When a C atom (bonded to H, 2 C and Sc; C-C 1.41 Å, C-Sc 2.49 Å; one of 10 alike) of intact adsorbed ScCp3 on (101)-oriented α-cristobalite SiO2 with a single-silanol surface concentration of 4.9 × 10¹⁴ cm⁻² (coverage 0.61 × 10¹⁴ cm⁻²) is calculated with r2SCAN on r2SCAN+rVV10 geometries (remark: partly dissociated, with a bond stretched by over 18%), the net Bader charge of the carbon atom in the ground state is -0.20 e, the QTAIM charge of C in the presence of the core hole, including the hole's charge is -1.30 e, the number of electrons gained by the adsorbate on core-hole formation from Bader analysis, which overestimates the charge transfer is 0.06 and the initial-state ΔBE(C 1s) range across like atoms (max − min) is 0.24 eV. When the gas-phase ion-pair formation e⁻ + iPr → CH3CH⁺ (rearranged) + CH3⁻ + e⁻ (parent molecule: isopropyl radical) is calculated with CCSD(T)//ωB97X-D3(BJ) (remark: not checked against measurements), the minimum energy thermochemically required for the reaction at 0 K is 11.49 eV. When an O atom (bonded to 4 Zn at 1.92 to 2.07 Å) in amorphous InGaZnO4 (defect-free, quenched sample 3) is calculated with LAK on r2SCAN geometries (remark: such values missed their lab check; a learned potential made the glass), the ¹⁷O C_Q is -1.86 MHz. We ran GGA-PBEsol on the band of the umbrella of GeH3 bonded to Si (one mode per cell) at the reacting site after the step GeH4(g) → GeH3* + H* (at the two atoms of one dimer (bare Si and bare Si)) on clean Si0.75Ge0.25(001)-2×1 (cell area 2.4 nm²) (remark: the product may have lower forms) and found that its wave number (harmonic) is 736 cm⁻¹. When an O atom (bonded to 3 In; 3.99 Å from the defect) at interstitial H (charge -1; as H on metal; nearest metals In at 1.8 Å, In at 2.0 Å, In at 2.8 Å, In at 3.0 Å and In at 3.4 Å) in a-In–Ga–Zn–O with cation ratio In:Ga:Zn = 3:1:2 is calculated with r²SCAN (remark: not checked against measurements; a learned potential made the glass; usually not the lowest form at this charge; includes a lasting rearrangement of the glass; without the cell's charged background, about 0.2 eV higher per unit of positive charge; with the core hole its sign may differ), the initial-state O 1s core-level shift (CLS) from the mean O binding energy in the defect-free film is -0.59 eV and the initial-state ΔBE(O 1s) vs. the same atom without the defect is -0.18 eV. We ran r2SCAN+rVV10//rev-vdW-DF2 on the reaction hfac* + HI* → Hhfac* + I* on Ru(0001) (Hhfac: hexafluoroacetylacetone (enol), hfac: hexafluoroacetylacetonate) (remark: the same calculation in rev-vdW-DF2 missed its lab check; a lower minimum lies just before the saddle; the top lies below the separated reactants or products) and found that its E_TS − E_IS, with the reactants adsorbed separately as the initial state is -0.30 eV. We ran ωB97X-D3(BJ) on gaseous Mo(NtBu)H (name: (tert-butylimido)hydridomolybdenum) and found that its Hirshfeld charge on Mo is 0.42 e, its Hirshfeld charge of the tert-butylimido group is -0.20 e, its Hirshfeld net atomic charge of the lone H substituent at the central Mo is -0.22 e, its unpaired spin population on molybdenum from Hirshfeld analysis is 3.04, its integrated Hirshfeld spin density on the tert-butylimido ligand is -0.07 and its Hirshfeld spin population of the monatomic H ligand on the central Mo is 0.03. We ran HSE06+rVV10 on r2SCAN+rVV10 geometries on Sb adatom on free-standing h-BN monolayer containing a four-atom nanopore (one N and its three nearest neighbours) with one H attached to each of its 6 rim atoms (remark: the same calculation in r2SCAN+rVV10 missed its lab check) and found that its binding energy at the most stable site, relative to the free atom (positive = bound) is 0.23 eV, its transition-state energy relative to the isolated atom, for passage through the sheet is 2.27 eV, its energy relative to an adatom on the pristine sheet at its deepest site is -0.06 eV and its relative energy of the pass-through transition state (zero: adatom on pristine sheet) is 2.44 eV.